Calculated properties

Calculations on the $\mathrm{Nb_{Zr}}$-$\mathrm{Sc_{Zr}}$ complex in m-ZrO$_2$ (spin-1/2 center with charge -1 and roughly C1 symmetry) with DD-PBE0 on HSE06 geometries yield an integrated spin density summed over all Nb sites of 0.76 electrons, an integrated spin density summed over all O sites of 0.19 electrons, an integrated spin density summed over all Sc sites of 0.00 electrons and an integrated spin density summed over all Zr sites of 0.05 electrons.